Calculated properties

## intermetallic Ti5Ru4Ir (P4/mmm, no. 123)
r2SCAN meta-GGA results
volume: 14.5 Å³ per atom

## Ba2AgZn3 (Cm)
r2SCAN meta-GGA results
volume: 26.4 Å³ per atom

## intermetallic Mg3In2Sn (Cmmm, no. 65)
r2SCAN meta-GGA results
volume: 23.3 Å³ per atom

## scandium aluminum oxide Sc3Al5O12 (Ia-3d, no. 230)
r2SCAN meta-GGA results
volume: 9.9 Å³ per atom

## Gd2CBr2 (P-3m1, no. 164)
r2SCAN+rVV10 results
volume: 24.4 Å³ per atom

## intermetallic Co3Rh2Ir4 (C2/m, no. 12)
r2SCAN meta-GGA results
volume: 13.2 Å³ per atom

## intermetallic Ni8Pt6Zn (P-1, no. 2)
r2SCAN meta-GGA results
volume: 12.8 Å³ per atom

## Mg2FeIrP2 (Ibam)
r2SCAN meta-GGA results
volume: 15.0 Å³ per atom

## nickel protactinium oxide Ni3PaO6 (R3, no. 146)
r2SCAN+U results
volume: 11.0 Å³ per atom

## intermetallic RuRh2Al8 (Immm, no. 71)
r2SCAN meta-GGA results
volume: 14.7 Å³ per atom

## CaBi2S2F4 (I4/mmm)
r2SCAN meta-GGA results
volume: 16.4 Å³ per atom

## Ca3Fe2Zr2SiO12 (I41/acd, no. 142)
r2SCAN+U results
volume: 12.6 Å³ per atom